DFT results

Within ωB97M-V//r2SCAN+rVV10, Si(nPr)Cl3 adsorbed on Si(100)-(2×1), with one Cl on each dimer atom (coverage 0.85 per nm², intact) (remark: not checked against measurements) is found to have an adsorbate binding energy Eb (more negative = stronger binding) of -0.46 eV.
The reaction [O]* + MoCp2H2 → H* + [O]MoH(C5H5)2 (MoCp2H2 = bis(cyclopentadienyl)dihydridomolybdenum) at a full inhibitor layer of acetic acid (bound by AcOH → C2H3O* + O* + ½ H2; 3.9 per nm²), less one molecule per cell, on bare Mo(110) (1.54 nm² cell) was studied in optB88-vdW//r2SCAN+rVV10 (remark: not checked against measurements), where its energy of the separated products relative to the separated reactants equals 2.27 eV.
an epitaxial Mg film lattice-matched in plane to bare Ti-terminated TiN(111) was studied in PBEsol (remark: the same calculation in r2SCAN+rVV10 missed its lab check on wetting; the slab's magnetism may be an artefact), where its per-atom energy of deposited monolayer 1 relative to the unstrained bulk metal (negative if the film wets the substrate) equals -0.63 eV, its incremental formation energy per atom of layer 2 vs. unstrained bulk metal equals -0.05 eV, its incremental formation energy per atom of layer 3 vs. unstrained bulk metal equals 0.01 eV, its formation energy of the first monolayer per unit area, from the bulk metal and the bare substrate equals -1.31 J/m^2 and its energy released per atom on forming the first monolayer from free gas-phase atoms (positive if exothermic) equals 2.35 eV.
Within r2SCAN-D4//PBE0-D3(BJ), the gas-phase reaction Y(NH2)3 → Y(NH2)2 + NH2 (remark: not checked against measurements) is found to have a bond strength as the dissociation enthalpy at T = 298 K of 388.9 kJ/mol.
wurtzite AlN with B on 8.33% of the cation sites ((0001) film at -2% biaxial strain, one quasi-random Al44B4N48 cell) was studied in r²SCAN (remark: not checked against measurements), where its longitudinal sound velocity v33^D equals 11.57 km/s.
Within r²SCAN, a platinum interstitial defect (Ptᵢ) in quartz (SiO₂) (space group P3₂21) (remark: the spin is unsure; a lower state may be missing) is found to have a number of singly occupied orbitals in the +2 charge state of 0.0, a number of singly occupied orbitals in the +1 charge state of 1, a number of singly occupied orbitals in the 0 charge state of 0.0, a number of singly occupied orbitals in the -2 charge state of 0.0 and a local magnetic moment on the Pt atom in charge state +1, within its PAW sphere of 0.76 μ_B.
pseudomorphic Al on Ag(110) (3 monolayers) was studied in r2SCAN+rVV10, where its electron work function equals 4.17 eV, its shortest bond from the contact layer to a substrate Ag atom equals 2.72 angstrom, its Bader partial charge per atom in the first layer equals 0.65 e and its unsigned Hirshfeld spin moment per atom in the outermost layer equals 0.00 μ_B.
Within r²SCAN, iridium replacing indium (Ir(In)) in cubic In₂O₃ (global-minimum configuration found for each charge state) (remark: not checked against measurements) is found to have an E(+/0) - E_VBM of 1.55 eV, a rate of change with pressure of ET − EV for the (+1/0) level of -1 meV/GPa and a pressure derivative of the (+1/0) level depth below the conduction-band minimum of 35 meV/GPa.
P in place of one Si atom in the top plane of the Mo/Si-terminated tetragonal MoSi2(110) surface was studied in rev-vdW-DF2, where its height of the phosphorus atom over the uppermost atoms of the pristine surface equals -0.02 angstrom, its Δr(P) relative to the lattice site equals 0.06 angstrom, its shortest P–Mo distance equals 2.52 angstrom, its shortest P–Si distance equals 2.59 angstrom, its Bader charge on P equals -0.64 e and its maximum host-atom displacement equals 0.10 angstrom.
O₂ adsorbed on the Al/Co-terminated CoAl(110) surface was studied in rev-vdW-DF2 (remark: this method missed its lab check on binding energies; some starts fell apart, so it may be short-lived), where its harmonic-oscillator adsorption free energy at 10 Pa, 200 °C equals -1.04 eV, its harmonic-oscillator adsorption free energy at 10 Pa, 300 °C equals -0.79 eV and its harmonic-oscillator adsorption free energy at 10 Pa, 400 °C equals -0.55 eV.
the gas-phase dissociation Y(OMe) → Y + OCH3 was studied in CCSD(T)//ωB97X-D3(BJ) (remark: not checked against measurements; an atom's spin-orbit lowering may be too small), where its 0 K bond dissociation energy equals 5.31 eV.
Within B2GP-PLYP-D3(BJ)//ωB97X-D3(BJ), the gas-phase dissociation LuF3 → LuF2 + F (remark: not checked against measurements) is found to have a 0 K bond dissociation energy of 6.41 eV.
the reaction Cu(dmap)2* → Cu(CH3N(CH3)CH2C(CH3)O)(dmap)* + H* on Al-terminated θ-CuAl2(001) precovered with 3.8 CH3 per nm² (1.83 nm² cell, dmap: 1-dimethylamino-2-propoxide) was studied in optB88-vdW//rev-vdW-DF2 (remark: the same calculation in rev-vdW-DF2 missed its lab check on clean surfaces' barriers; the barrier may be too high, as the path starts above the reactants' lowest state; the surface itself rearranges; the layer rearranges into a higher form than its reference, and a lower one may exist; the search may have missed a lower arrangement of the layer), where its transition-state energy relative to the gas-phase reactant equals -3.18 eV.
CoO* → Co* + O* on Co(0001) was studied in rev-vdW-DF2 (remark: this method puts whole depositions too far uphill), where its ΔrE for separately adsorbed species equals -0.27 eV.
Within r2SCAN ΔSCF, a Zn atom (neighbours O at 1.95, 1.97, 1.98 and 1.99 Å; nearest metal Zn at 2.85 Å) in amorphous multicomponent oxide with In, Ga and Zn cations in a mole ratio of 1:1:4 (quenched, defect-free, sample ID 1) (remark: not checked against measurements; a learned potential made the glass) is found to have a Zn 2p XPS binding energy shift vs. the mean over Zn atoms in the defect-free film of -0.20 eV.
wurtzite Al₀.₇₅Sc₀.₂₅N with 8.33% Ga on the cation sublattice (σ = 0, single SQS configuration, Al₃₂Sc₁₂Ga₄N₄₈) was studied in r2SCAN+rVV10, where its density ρ equals 3.601 g/cm^3, its effective polar phonon wavenumber perpendicular to c equals 617 cm-1 and its effective IR-active phonon frequency for E ∥ c equals 516 cm-1.
Within r2SCAN + a wind-force scattering model, the hop of a host Al atom into an adjacent Al vacancy in IrAl₃ (space group P6₃/mmc) (Al initial site 2b, final site 4f, hop length 2.8 Å, Δr = (0.67, 0.33, -0.17) in direct coordinates) (remark: this method missed its lab check; the lattice has imaginary phonons in one or more functionals; its sign is often wrong in transition metals; the jump passes through an intermediate minimum) is found to have an electron-wind parameter K = ρZ_wind for I ∥ jump vector, counted negative when the wind drives the atom along the electron flow of -80 uOhm cm, an electron-wind coefficient K = Z*_wind ρ for current along c (negative for a push along the electron flow) of -465 uOhm cm and an electron-wind coefficient K, wind effective charge times resistivity, for current perpendicular to c (negative for a force along the electron flow) of 30 uOhm cm.
A Zn atom (bonded to 5 O; 3.62 Å from the defect) at an O vacancy holding one H (charge +1; as H on metal; the missing O was bonded to 1 In, 1 Ga and 2 Zn; nearest metals Ga at 1.9 Å, Zn at 2.0 Å, Zn at 2.4 Å, In at 2.8 Å and Zn at 3.6 Å) in amorphous multicomponent oxide with In, Ga and Zn cations in a mole ratio of 1:3:6 was studied in LAK on r2SCAN geometries (remark: such values missed their lab check; a learned potential made the glass), where its ⁶⁷Zn quadrupole coupling constant (C_Q) equals 17.4 MHz.
Within PBEsol on rescaled r2SCAN geometries (VASP), Ta on Al's site at the intrinsic stacking fault on (111) in Al (space group Fm-3m) (remark: not checked against measurements; the reference site may not be converged) is found to have a segregation energy at the site closest to the fault plane (negative = bound) of -0.060 eV.
Within DD-PBE0 on HSE06 geometries, the vacancy-silicon pair (V(C)–Si(C)) in 4H-SiC (4H polytype, charge +1, spin 1/2, on the quasi-cubic site of C and the quasi-cubic site of C, about C1 symmetry, nucleus: C with 4 Si at 1.86 to 1.91 Å, 4.96 Å from the atom with the most spin) is found to have an isotropic ¹³C hyperfine coupling constant of 27.0 MHz, a b(¹³C) (where A∥ = a + 2b) of 4.34 MHz and a spin density integrated over the atom's Voronoi cell of 0.043 electrons.
Trichloro(cyclopentadienyl)hafnium adsorbed on non-crystalline Si₃N₄ with 4.3 surface NH₂ and 4.3 surface NH per square nanometer (10 Pa gas pressure, 1.16 nm² cell) was studied in transition-state theory on r2SCAN+rVV10 (remark: not checked against measurements; one patch of a glass that a learned potential made; the slab has a lower form), where its lg θeq for molecular adsorption at 250 °C, with no reactions considered equals -2.6.
Within PBEsol on r2SCAN+rVV10 geometries, a Pca2_1 Hf₀.₅Zr₀.₅O₂ (101) slab in vacuum (8 cation layers) (P ∥ c, alt. Hf/Zr planes, O swapped for 2 F on both sides, 3× per side per 37 Å²) (remark: not checked against measurements; includes the effect of the field from its faces' net charge) is found to have a surface excess energy per unit area, averaged over the top and bottom surfaces and referenced to the crystal and free HF and H₂O at 0 K of -0.751 J/m^2, an energy measured from bulk monoclinic (P21/c) and reservoirs of free HF and H₂O at 0 K of -160.5 meV per cation and an energy of the exchange reaction between the bare film and HF, evolving H₂O, per O replaced by 2 F (negative if exothermic) of -1.978 eV.
La on Hf's site next to a vacancy of O in monoclinic HfO2 (space group P21/c) (charge +2, spin 1/2, on the O site with 3 Hf at a mean 2.08 Å, about C1 symmetry, nucleus: Hf with 7 O at 2.03 to 2.59 Å, 2.59 Å from the atom with the most spin) was studied in PBEsol on HSE06 geometries, where its spin density integrated over the atom's Voronoi cell equals -0.003 electrons.
Within B2GP-PLYP-D3(BJ)//ωB97X-D3(BJ), gaseous Mo(O)Me (name: methyloxomolybdenum) (remark: the doublet is spin-contaminated, so the true gap may differ much) is found to have a doublet–quartet electronic energy gap (ED − EQ) of 0.45 eV.